Relaxed structures from a DFT study of La substituting for Hf at the (-111) twin boundary in monoclinic HfO2

They can include metastable forms and reference structures, such as a clean host or a free molecule. Learned potentials proposed many of the starting structures, and made any amorphous part.

A periodic cell (119 Hf, 1 La and 240 O atoms, charge -1), relaxed in r2SCAN:
360
Lattice="10.2331 -6.5272 0 9.9524 6.5272 0 3.0351 1.2752 31.4417" pbc="T T T"
O 1.591 0.65 0.065
O 8.32 0.651 0.065
O 15.049 0.65 0.065
O 9.947 -2.793 0.298
O 6.446 3.735 0.297
O 13.172 3.734 0.298
Hf 9.891 -4.999 0.547
O 6.212 -0.632 0.486
O 12.941 -0.632 0.487
Hf 6.388 1.528 0.546
Hf 13.115 1.528 0.548
O 9.435 5.894 0.484
Hf 8.222 -1.438 0.758
Hf 14.951 -1.438 0.761
Hf 11.446 5.088 0.758
Hf 5.011 -2.135 1.14
Hf 11.739 -2.134 1.14
Hf 8.234 4.394 1.144
O 6.934 -2.999 1.26
O 13.662 -2.999 1.261
Hf 3.208 1.486 1.268
Hf 9.937 1.487 1.27
Hf 16.666 1.486 1.27
O 10.157 3.529 1.26
O 3.426 -0.674 1.594
O 10.155 -0.673 1.594
O 16.883 -0.674 1.597
O 11.458 -4.148 1.846
O 7.954 2.379 1.849
O 14.683 2.378 1.848
O 8.677 -4.968 2.169
O 5.173 1.562 2.167
O 11.9 1.562 2.169
O 7.951 -0.983 2.807
O 14.678 -0.984 2.81
O 11.172 5.543 2.806
O 5.172 -1.825 3.185
O 11.899 -1.823 3.186
O 8.395 4.704 3.188
O 2.974 1.277 3.434
O 9.703 1.276 3.437
O 16.432 1.276 3.437
Hf 3.159 -0.911 3.718
Hf 9.891 -0.911 3.719
Hf 16.617 -0.91 3.722
O 9.725 -2.95 3.833
O 6.222 3.578 3.837
O 12.951 3.577 3.837
Hf 11.677 -3.865 3.99
Hf 8.174 2.662 3.994
Hf 14.901 2.663 3.993
Hf 8.434 -4.508 4.166
Hf 4.929 2.02 4.162
Hf 11.658 2.019 4.168
O 10.382 -5.395 4.336
O 6.878 1.133 4.338
O 13.606 1.133 4.336
Hf 6.692 -0.902 4.413
Hf 13.417 -0.9 4.418
Hf 9.914 5.625 4.417
O 6.922 -3.091 4.725
O 13.65 -3.089 4.721
O 10.147 3.436 4.726
O 4.7 -0.009 4.914
O 11.429 -0.009 4.924
O 18.156 -0.01 4.926
O 8.617 -0.804 5.306
O 15.343 -0.798 5.311
O 11.837 5.723 5.305
O 11.468 -3.402 5.972
O 7.968 3.123 5.978
O 14.693 3.117 5.979
O 8.668 -4.236 6.344
O 5.163 2.297 6.342
O 11.894 2.295 6.348
O 6.443 -1.127 6.559
O 13.171 -1.124 6.563
O 9.668 5.401 6.564
Hf 6.68 -3.318 6.876
Hf 13.409 -3.319 6.87
Hf 9.906 3.208 6.878
O 2.982 1.172 6.963
O 9.717 1.172 6.979
O 16.446 1.174 6.99
Hf 4.934 0.281 7.108
Hf 11.664 0.284 7.128
Hf 18.392 0.281 7.124
Hf 8.42 -0.383 7.311
Hf 15.146 -0.38 7.317
Hf 11.641 6.146 7.312
O 3.636 -1.272 7.428
O 10.37 -1.272 7.441
O 17.095 -1.27 7.439
Hf 10.174 -3.308 7.559
Hf 6.669 3.224 7.56
Hf 13.399 3.224 7.567
O 10.412 -5.499 7.864
O 6.917 1.031 7.852
O 13.642 1.03 7.865
O 8.193 -2.4 8.069
O 14.918 -2.393 8.074
O 11.417 4.13 8.082
O 12.114 -3.222 8.44
O 8.611 3.313 8.451
O 15.338 3.321 8.45
O 4.731 0.708 9.085
O 11.467 0.714 9.12
O 18.198 0.691 9.126
O 1.925 -0.098 9.487
O 8.663 -0.105 9.484
O 15.389 -0.091 9.505
O 9.936 -3.531 9.7
O 6.424 3 9.691
O 13.168 2.994 9.709
Hf 6.677 0.81 9.999
Hf 13.397 0.808 10.017
Hf 20.114 0.791 10.02
O 6.483 -1.229 10.097
O 13.206 -1.225 10.073
O 9.702 5.291 10.104
Hf 8.425 -2.119 10.275
Hf 15.149 -2.116 10.276
Hf 11.649 4.414 10.286
Hf 11.903 -2.745 10.434
Hf 8.402 3.748 10.455
Hf 15.139 3.771 10.455
O 13.85 -3.669 10.582
O 17.085 2.841 10.576
O 10.371 2.855 10.599
Hf 3.468 0.811 10.686
Hf 10.18 0.816 10.716
Hf 16.931 0.805 10.727
O 10.373 -1.36 10.984
O 17.108 -1.384 10.998
O 13.606 5.152 11.001
O 11.686 -4.808 11.216
O 8.193 1.724 11.187
O 14.925 1.714 11.249
O 5.378 0.906 11.546
O 12.147 0.883 11.622
O 18.873 0.895 11.645
O 8.203 -1.719 12.269
O 14.907 -1.66 12.271
O 11.412 4.922 12.267
O 12.1 -2.465 12.544
O 8.613 4.039 12.599
O 15.371 4.055 12.581
O 3.208 0.577 12.826
O 9.935 0.564 12.839
O 16.675 0.563 12.846
Hf 11.829 -4.507 13.244
O 9.926 -3.628 13.217
Hf 10.15 -1.574 13.173
Hf 16.873 -1.605 13.175
O 6.419 2.891 13.198
O 13.197 2.899 13.175
Hf 13.357 4.939 13.192
Hf 15.108 2.021 13.294
Hf 8.405 2.024 13.36
Hf 5.144 1.301 13.616
O 7.073 0.463 13.74
Hf 11.913 1.344 13.661
Hf 18.586 1.349 13.724
Hf 13.689 -1.663 13.906
Hf 6.968 -1.615 13.89
Hf 10.184 4.877 13.898
O 13.935 0.536 14.008
O 20.593 0.544 14.003
O 10.37 2.759 13.962
O 13.509 -3.779 14.137
O 16.873 2.691 14.153
O 4.991 -0.775 14.399
O 11.794 -0.755 14.371
O 18.48 -0.786 14.438
O 8.878 -1.319 14.735
O 15.626 -1.455 14.76
O 12.07 5.119 14.775
O 8.322 2.532 15.307
O 5.054 1.972 15.475
O 12.075 2.158 15.563
O 18.77 2.192 15.586
O 14.776 3.208 15.809
O 11.533 -3.257 15.864
O 6.942 -1.994 16.059
O 13.66 -1.963 16.105
O 16.891 0.427 16.075
O 9.987 4.539 16.104
O 10.269 0.284 16.199
O 3.421 0.259 16.322
Hf 10.166 2.317 16.323
Hf 13.505 -4.154 16.402
Hf 16.786 2.452 16.391
Hf 4.964 -1.173 16.551
Hf 11.716 -1.168 16.572
Hf 18.449 -0.888 16.622
Hf 15.1 -0.523 16.726
Hf 8.399 -0.565 16.773
Hf 11.598 5.909 16.794
La 6.642 2.469 16.908
O 6.425 0.157 16.972
O 13.135 0.292 17
Hf 10.108 -4.087 17.091
O 19.848 0.36 17.104
Hf 13.353 2.359 17.085
O 9.823 -1.964 17.385
O 16.623 -1.718 17.384
O 13.026 4.506 17.373
O 11.981 -5.067 17.603
O 15.268 1.482 17.615
O 8.668 1.423 17.674
O 14.636 -3.942 18.036
O 11.32 2.474 17.997
O 18.014 2.516 18.003
O 8.532 4.79 18.535
O 15.239 4.762 18.542
O 12.021 -1.722 18.555
O 8.099 -0.881 18.937
O 14.815 -0.857 18.928
O 11.318 5.641 18.922
O 10.293 -3.935 19.245
O 13.529 2.564 19.245
O 6.777 2.615 19.352
Hf 10.064 -1.745 19.52
Hf 16.791 -1.749 19.515
Hf 13.296 4.76 19.499
O 3.54 0.284 19.554
O 10.289 0.276 19.613
O 17.019 0.3 19.558
Hf 11.811 -5.362 19.745
Hf 8.294 1.178 19.725
Hf 15.039 1.156 19.749
Hf 11.543 1.839 19.935
Hf 4.801 1.868 19.924
Hf 18.274 1.856 19.943
Hf 6.571 -1.776 20.144
Hf 9.794 4.74 20.147
O 13.06 -3.82 20.209
Hf 13.3 -1.778 20.151
O 9.59 2.712 20.165
O 16.315 2.708 20.165
O 6.32 0.386 20.461
O 13.066 0.398 20.487
O 19.8 0.407 20.469
O 8.554 -2.661 20.724
O 15.255 -2.638 20.723
O 11.784 3.862 20.712
O 11.362 -1.826 21.083
O 18.094 -1.795 21.077
O 14.582 4.696 21.07
O 8.514 0.669 21.732
O 15.254 0.661 21.736
O 11.744 7.175 21.732
O 4.591 1.536 22.103
O 11.322 1.533 22.121
O 18.051 1.529 22.112
O 6.807 -1.571 22.322
O 13.534 -1.565 22.337
O 10.036 4.954 22.324
Hf 6.571 0.62 22.602
Hf 13.297 0.614 22.623
Hf 20.031 0.612 22.616
O 10.275 -3.872 22.701
O 6.767 2.665 22.698
O 13.503 2.658 22.701
Hf 15.041 -2.973 22.881
Hf 11.542 3.55 22.88
Hf 18.268 3.552 22.883
Hf 11.571 -2.329 23.049
Hf 8.065 4.201 23.046
Hf 14.796 4.2 23.044
O 9.612 -1.437 23.253
O 16.342 -1.435 23.255
Hf 3.083 0.607 23.308
Hf 9.801 0.608 23.306
Hf 16.54 0.607 23.315
O 12.84 5.089 23.252
O 13.079 -3.736 23.622
O 9.572 2.795 23.621
O 16.304 2.794 23.622
O 5.065 -0.307 23.832
O 11.791 -0.311 23.84
O 18.525 -0.31 23.838
O 7.855 0.562 24.208
O 14.591 0.563 24.214
O 21.319 0.559 24.21
O 15.252 -3.472 24.874
O 11.749 3.055 24.873
O 18.477 3.053 24.875
O 11.337 -2.644 25.235
O 7.832 3.885 25.233
O 14.561 3.884 25.232
O 3.32 0.821 25.467
O 10.045 0.823 25.467
O 16.778 0.822 25.471
Hf 13.313 -3.524 25.779
O 6.803 -1.486 25.784
O 13.531 -1.486 25.787
Hf 9.808 3.003 25.777
Hf 16.537 3.004 25.779
O 10.028 5.041 25.788
Hf 11.566 -0.619 25.991
Hf 18.298 -0.62 25.994
Hf 14.793 5.908 25.99
Hf 8.078 0.06 26.18
Hf 14.808 0.058 26.185
Hf 11.304 6.586 26.183
Hf 9.82 -3.541 26.432
O 6.107 0.936 26.39
O 12.836 0.936 26.391
O 19.566 0.936 26.391
Hf 6.314 2.986 26.431
Hf 13.044 2.985 26.43
O 9.595 -1.355 26.705
O 16.324 -1.356 26.707
O 12.82 5.171 26.705
O 11.794 -4.44 27.014
O 8.288 2.089 27.012
O 15.017 2.087 27.013
O 14.587 -3.576 27.392
O 11.083 2.95 27.391
O 17.811 2.952 27.393
O 11.82 -1.306 27.926
O 18.549 -1.307 27.927
O 15.045 5.221 27.924
O 7.871 -0.268 28.325
O 14.6 -0.269 28.328
O 11.096 6.259 28.327
O 10.059 -3.338 28.57
O 6.554 3.189 28.57
O 13.284 3.188 28.569
Hf 9.781 -1.158 28.862
Hf 16.51 -1.159 28.865
O 3.267 0.909 28.941
O 9.994 0.91 28.941
O 16.723 0.909 28.941
Hf 13.006 5.368 28.862
Hf 8 1.771 29.141
Hf 14.729 1.772 29.142
Hf 21.458 1.771 29.142
Hf 4.699 2.358 29.353
Hf 11.427 2.36 29.352
Hf 18.156 2.359 29.354
Hf 13.047 -1.203 29.519
Hf 9.544 5.324 29.519
Hf 16.272 5.323 29.518
O 6.169 0.869 29.672
O 12.897 0.87 29.672
O 19.626 0.869 29.672
O 12.983 -3.362 29.805
O 9.478 3.166 29.804
O 16.207 3.166 29.805
O 8.348 -1.988 30.147
O 15.077 -1.988 30.15
O 11.573 4.535 30.143
O 11.103 -1 30.342
O 17.833 -1 30.344
O 14.328 5.526 30.341
O 7.512 2.554 31.144
O 14.241 2.554 31.145
O 20.969 2.554 31.145

A periodic cell (120 Hf and 240 O atoms), relaxed in r2SCAN:
360
Lattice="10.2331 -6.5272 0 9.9524 6.5272 0 3.0351 1.2752 31.4417" pbc="T T T"
O 1.591 0.659 0.067
O 8.32 0.659 0.067
O 15.048 0.658 0.067
O 9.962 -2.78 0.293
O 6.456 3.746 0.293
O 13.184 3.746 0.293
Hf 9.89 -4.99 0.549
O 6.212 -0.624 0.495
O 12.939 -0.624 0.495
Hf 6.386 1.537 0.55
O 9.435 5.903 0.494
Hf 13.113 1.537 0.55
Hf 8.219 -1.431 0.761
Hf 14.947 -1.431 0.761
Hf 11.443 5.096 0.76
Hf 5.007 -2.12 1.163
Hf 11.735 -2.119 1.166
Hf 8.231 4.408 1.164
O 6.929 -2.99 1.26
O 13.656 -2.99 1.26
Hf 3.207 1.495 1.274
Hf 9.936 1.495 1.275
Hf 16.664 1.495 1.274
O 10.152 3.538 1.259
O 3.42 -0.666 1.608
O 10.148 -0.666 1.609
O 16.876 -0.666 1.609
O 11.455 -4.139 1.859
O 7.951 2.389 1.86
O 14.68 2.388 1.858
O 8.674 -4.952 2.174
O 5.17 1.576 2.175
O 11.898 1.576 2.176
O 7.944 -0.98 2.82
O 14.671 -0.982 2.821
O 11.167 5.546 2.819
O 5.165 -1.814 3.203
O 11.893 -1.813 3.205
O 8.389 4.713 3.204
O 2.971 1.286 3.445
O 9.7 1.286 3.446
O 16.428 1.286 3.445
Hf 3.152 -0.901 3.732
Hf 9.88 -0.9 3.735
Hf 16.607 -0.901 3.733
O 9.722 -2.941 3.853
O 6.218 3.587 3.855
O 12.946 3.586 3.854
Hf 11.671 -3.859 4.005
Hf 8.167 2.669 4.007
Hf 14.895 2.669 4.005
Hf 8.429 -4.5 4.174
Hf 4.925 2.027 4.175
Hf 11.652 2.027 4.177
O 10.375 -5.387 4.348
O 6.872 1.141 4.349
O 13.599 1.141 4.348
Hf 6.686 -0.892 4.43
Hf 13.412 -0.891 4.433
Hf 9.909 5.634 4.429
O 6.915 -3.084 4.741
O 13.644 -3.084 4.742
O 10.139 3.443 4.743
O 4.693 0.001 4.937
O 11.421 0.002 4.942
O 18.149 0.001 4.94
O 8.608 -0.79 5.326
O 15.336 -0.788 5.326
O 11.832 5.737 5.323
O 11.463 -3.401 5.995
O 7.96 3.125 5.998
O 14.688 3.123 5.995
O 8.66 -4.224 6.363
O 5.158 2.304 6.364
O 11.883 2.305 6.366
O 6.437 -1.117 6.579
O 13.164 -1.116 6.582
O 9.66 5.409 6.579
Hf 6.675 -3.31 6.887
Hf 13.403 -3.31 6.888
Hf 9.897 3.217 6.893
O 2.979 1.182 6.999
O 9.707 1.181 7.004
O 16.437 1.182 7.007
Hf 4.93 0.291 7.136
Hf 11.653 0.292 7.145
Hf 18.384 0.289 7.134
Hf 8.41 -0.372 7.331
Hf 15.138 -0.371 7.33
Hf 11.635 6.156 7.326
O 3.629 -1.262 7.455
O 10.358 -1.264 7.462
O 17.086 -1.263 7.457
Hf 10.168 -3.299 7.576
Hf 6.665 3.229 7.579
Hf 13.391 3.231 7.576
O 10.406 -5.491 7.884
O 6.906 1.037 7.887
O 13.628 1.037 7.886
O 8.183 -2.387 8.098
O 14.911 -2.385 8.099
O 11.406 4.143 8.1
O 12.108 -3.209 8.468
O 8.603 3.321 8.476
O 15.331 3.326 8.466
O 4.73 0.712 9.13
O 11.448 0.714 9.146
O 18.191 0.705 9.139
O 1.916 -0.085 9.517
O 8.649 -0.086 9.525
O 15.375 -0.083 9.522
O 9.93 -3.522 9.723
O 6.42 3.003 9.722
O 13.153 3.005 9.721
Hf 6.667 0.82 10.042
Hf 13.374 0.813 10.032
Hf 20.111 0.802 10.034
O 6.473 -1.219 10.122
O 13.194 -1.22 10.109
O 9.69 5.301 10.129
Hf 8.417 -2.109 10.291
Hf 15.142 -2.109 10.287
Hf 11.636 4.42 10.291
Hf 11.898 -2.746 10.457
Hf 8.393 3.755 10.477
Hf 15.128 3.78 10.457
O 13.845 -3.665 10.61
O 10.352 2.862 10.618
O 17.075 2.855 10.603
Hf 3.458 0.82 10.717
Hf 16.917 0.817 10.727
Hf 10.164 0.829 10.753
O 10.37 -1.359 11.026
O 17.099 -1.37 11.017
O 13.593 5.159 11.021
O 11.677 -4.797 11.256
O 8.172 1.736 11.268
O 14.905 1.731 11.255
O 5.376 0.899 11.62
O 12.121 0.901 11.645
O 18.859 0.9 11.651
O 8.183 -1.687 12.291
O 14.896 -1.646 12.283
O 11.399 4.896 12.287
O 12.118 -2.471 12.602
O 8.605 4.058 12.626
O 15.352 4.059 12.602
O 3.188 0.583 12.853
O 9.915 0.589 12.883
O 16.658 0.585 12.852
O 9.921 -3.617 13.215
Hf 10.139 -1.568 13.191
Hf 16.861 -1.578 13.18
O 6.391 2.913 13.176
O 13.158 2.914 13.201
Hf 13.357 4.951 13.191
Hf 11.84 -4.491 13.291
Hf 15.076 2.035 13.29
Hf 8.33 2.064 13.424
Hf 5.122 1.341 13.666
Hf 11.866 1.354 13.682
Hf 18.582 1.36 13.706
Hf 6.955 -1.607 13.903
Hf 13.688 -1.62 13.908
O 7.083 0.497 13.857
Hf 10.175 4.905 13.903
O 13.877 0.545 13.962
O 20.586 0.552 13.996
O 10.222 2.74 14.109
O 13.607 -3.826 14.169
O 16.843 2.69 14.183
O 5.001 -0.754 14.405
O 18.473 -0.755 14.428
O 11.767 -0.739 14.395
O 15.599 -1.359 14.75
O 8.865 -1.34 14.758
O 12.072 5.148 14.775
O 5.275 2.161 15.54
O 8.068 2.74 15.495
O 12.032 2.166 15.568
O 18.747 2.192 15.576
O 11.545 -3.294 15.8
O 14.767 3.22 15.813
O 6.917 -1.964 16.101
O 13.656 -1.983 16.105
O 10.042 4.538 16.102
O 3.478 0.307 16.247
O 10.228 0.309 16.233
O 16.94 0.355 16.229
Hf 10.097 2.361 16.347
Hf 13.578 -4.135 16.379
Hf 16.789 2.428 16.394
Hf 4.952 -1.179 16.55
Hf 11.705 -1.172 16.554
Hf 18.451 -1.015 16.597
Hf 8.395 -0.571 16.767
Hf 15.126 -0.589 16.75
Hf 11.615 5.939 16.759
O 6.406 0.277 16.961
O 13.15 0.272 16.958
O 19.857 0.325 17.033
Hf 6.624 2.315 16.997
Hf 10.118 -4.125 17.053
Hf 13.339 2.343 17.058
O 16.636 -2.018 17.271
O 13.043 4.532 17.349
O 9.833 -1.98 17.356
O 12.022 -5.062 17.572
O 8.543 1.479 17.614
O 15.252 1.461 17.587
O 4.589 2.487 17.962
O 11.304 2.48 17.98
O 18.024 2.52 17.99
O 12.037 -1.739 18.527
O 8.543 4.786 18.524
O 15.258 4.782 18.525
O 8.102 -0.882 18.906
O 14.859 -0.918 18.874
O 11.326 5.639 18.901
O 10.304 -3.964 19.211
O 6.797 2.553 19.185
O 13.53 2.554 19.212
Hf 10.079 -1.776 19.491
Hf 16.821 -1.809 19.455
O 3.555 0.264 19.527
O 10.286 0.264 19.546
O 17.024 0.257 19.507
Hf 13.302 4.744 19.483
Hf 11.818 -5.385 19.718
Hf 8.314 1.149 19.725
Hf 15.054 1.134 19.717
Hf 4.828 1.822 19.904
Hf 11.554 1.823 19.915
Hf 18.282 1.824 19.916
O 13.101 -3.84 20.106
Hf 6.583 -1.801 20.134
Hf 13.32 -1.805 20.13
O 9.596 2.691 20.133
O 16.318 2.684 20.126
Hf 9.811 4.726 20.138
O 6.345 0.385 20.45
O 13.085 0.373 20.439
O 19.802 0.384 20.45
O 8.561 -2.681 20.688
O 15.297 -2.689 20.679
O 11.789 3.846 20.686
O 11.381 -1.862 21.046
O 7.863 4.667 21.036
O 14.598 4.673 21.045
O 15.266 0.648 21.704
O 8.531 0.653 21.714
O 11.755 7.186 21.704
O 4.599 1.516 22.081
O 11.334 1.513 22.084
O 18.056 1.517 22.082
O 6.819 -1.588 22.298
O 13.553 -1.591 22.293
O 10.042 4.939 22.296
Hf 6.585 0.599 22.602
Hf 13.317 0.596 22.597
Hf 20.042 0.602 22.601
O 10.282 -3.884 22.685
O 6.78 2.641 22.68
O 13.51 2.64 22.681
Hf 15.059 -2.996 22.865
Hf 11.553 3.532 22.868
Hf 18.28 3.535 22.87
Hf 11.583 -2.342 23.035
Hf 8.075 4.186 23.03
Hf 14.804 4.185 23.034
O 16.355 -1.451 23.214
O 9.626 -1.45 23.215
O 12.848 5.077 23.212
Hf 3.092 0.593 23.295
Hf 9.82 0.593 23.297
Hf 16.549 0.591 23.297
O 13.089 -3.747 23.6
O 9.585 2.78 23.599
O 16.312 2.78 23.601
O 5.074 -0.323 23.813
O 11.808 -0.326 23.812
O 18.532 -0.322 23.811
O 7.872 0.537 24.19
O 14.602 0.534 24.185
O 21.33 0.535 24.186
O 15.263 -3.475 24.854
O 11.759 3.053 24.855
O 18.486 3.053 24.856
O 11.344 -2.65 25.214
O 7.84 3.877 25.211
O 14.567 3.878 25.213
O 3.328 0.812 25.446
O 10.059 0.811 25.447
O 16.785 0.811 25.447
Hf 13.325 -3.533 25.766
O 6.809 -1.495 25.78
O 13.539 -1.495 25.779
Hf 9.819 2.995 25.766
Hf 16.548 2.995 25.767
O 10.034 5.032 25.779
Hf 11.579 -0.629 25.984
Hf 18.307 -0.63 25.984
Hf 14.802 5.898 25.985
Hf 8.088 0.053 26.177
Hf 14.816 0.053 26.175
Hf 11.311 6.58 26.175
Hf 9.829 -3.548 26.424
O 6.118 0.931 26.363
O 12.847 0.931 26.361
O 19.575 0.931 26.361
Hf 6.324 2.979 26.422
Hf 13.052 2.979 26.424
O 9.604 -1.361 26.695
O 16.332 -1.361 26.694
O 12.827 5.167 26.695
O 11.802 -4.444 26.997
O 8.297 2.084 26.997
O 15.026 2.083 26.997
O 14.597 -3.594 27.375
O 11.092 2.933 27.375
O 17.82 2.933 27.376
O 11.826 -1.297 27.92
O 18.554 -1.297 27.919
O 15.05 5.229 27.92
O 7.875 -0.265 28.315
O 14.604 -0.264 28.314
O 11.099 6.263 28.314
O 10.069 -3.34 28.556
O 6.564 3.187 28.555
O 13.292 3.188 28.556
Hf 9.789 -1.155 28.857
Hf 16.518 -1.155 28.856
O 3.266 0.913 28.943
O 9.995 0.913 28.943
O 16.723 0.913 28.944
Hf 13.013 5.372 28.856
Hf 8.005 1.775 29.14
Hf 14.733 1.775 29.14
Hf 21.462 1.775 29.14
Hf 4.703 2.366 29.35
Hf 11.432 2.366 29.351
Hf 18.16 2.366 29.352
Hf 13.055 -1.199 29.517
Hf 9.55 5.328 29.517
Hf 16.278 5.328 29.517
O 6.174 0.874 29.67
O 12.903 0.874 29.669
O 19.631 0.874 29.67
O 12.981 -3.357 29.802
O 9.477 3.17 29.802
O 16.205 3.17 29.802
O 8.352 -2.003 30.116
O 15.08 -2.005 30.112
O 11.575 4.524 30.114
O 11.107 -0.996 30.343
O 17.835 -0.996 30.342
O 14.33 5.531 30.342
O 7.512 2.559 31.149
O 14.24 2.559 31.149
O 20.968 2.559 31.149
